r²SCAN on r²SCAN+rVV10 geometries gives a surface Pd atom (bonded to 9 Pd, and to C and W of the adsorbate; level with the adsorbate-free surface's top heavy atom) beside reacted W(CO)6 (split into C5O5W (on Pd) and CO (on Pd)) on adsorbate-free Pd (111) facet (at a coverage of 0.95/nm²) (remark: other products may be lower) a Bader charge of Pd (ground state) of -0.08 e and a Bader charge of Pd (with the core hole, counting its charge) of 0.11 e.
r²SCAN gives vacancy-mediated migration of palladium in RuSi (ruthenium monosilicide) (Pm-3m) (on the Si sublattice, in a pair with one Si vacancy) a Bader charge of Pd (at the transition state) of -0.22 e, a magnetic moment of Pd (at the transition state) of 0 μB, a relaxation volume (at the transition state) of 5.8 Å³ and a shortest Pd-Ru distance (at the transition state) of 2.40 Å.